Calculated properties

crystal & space group & case & theory & shortest W-W distance (among the unstrained crystal's neighbours, at the highest stress) [Å] & longest W-W distance (among the unstrained crystal's neighbours, at the highest stress) [Å] \\
\hline
tungsten & Im3̄m & under uniaxial tension along [111], all other stress components relaxed & DFT (r2SCAN) & 2.69 & 3.43 \\